We ran DFT-r2SCAN on an O atom (bonded to 4 In; to 3 In without the defect; 2.97 Å from the defect) at an O vacancy holding one H (charge -1; as H on metal; the missing O was bonded to 2 In and 2 Zn; nearest metals In at 1.7 Å, In at 2.0 Å, Zn at 2.3 Å, Zn at 2.9 Å and Ga at 3.6 Å) in amorphous In-Ga-Zn-O (In:Ga:Zn = 5:1:3) (remark: such values missed their lab check; a learned potential made the glass; it may ionize in a larger cell; metals trap two of the electrons, and in HSE06 such forms are almost never as stable as charge +1) and found that its ¹⁷O quadrupole coupling constant (C_Q) is 1.67 MHz and its electric-field-gradient (EFG) asymmetry η is 0.61. When an O atom (bonded to 1 In and 2 Ga; 1.91 Å from the defect) at interstitial H (charge -1; as a hydroxyl; nearest metals Ga at 2.5 Å, Ga at 2.6 Å, In at 2.8 Å, Ga at 2.8 Å and Ga at 3.6 Å) in amorphous In-Ga-Zn-O (In:Ga:Zn = 1:4:1) is calculated with DFT-r2SCAN (remark: such values missed their lab check; a learned potential made the glass; metals trap two of the electrons, and in HSE06 such forms are almost never as stable as charge +1; the sign means little, as η is near 1), the ¹⁷O quadrupole coupling constant (C_Q) is -4.00 MHz and the electric-field-gradient (EFG) asymmetry η is 0.98. We ran HSE06 on r2SCAN geometries on an O atom (bonded to 1 Ga and 2 Zn; to 1 In, 1 Ga and 2 Zn without the defect; 3.04 Å from the defect) at two interstitial H from a split H2 (charge 0; as one H on metal and a hydroxyl; the metals nearest to either H are Zn at 1.7 Å, Zn at 1.8 Å, Zn at 2.2 Å, In at 2.6 Å and In at 2.8 Å) in amorphous In-Ga-Zn oxide (In:Ga:Zn = 2:1:3) (remark: such values missed their lab check; a learned potential made the glass) and found that its ¹⁷O quadrupole coupling constant (C_Q) is 2.04 MHz. When an O atom (bonded to 4 Ga; 2.76 Å from the defect) at interstitial H (charge +1; as a hydroxyl; nearest metals Ga at 2.3 Å, Ga at 2.4 Å, Ga at 2.5 Å, Ga at 2.6 Å and Ga at 3.4 Å) in amorphous oxide of Ga and Zn in the atomic ratio 5:1 is calculated with HSE06 on r2SCAN geometries (remark: such values missed their lab check; a learned potential made the glass; includes a lasting rearrangement of the glass), the ¹⁷O quadrupole coupling constant (C_Q) is 2.12 MHz.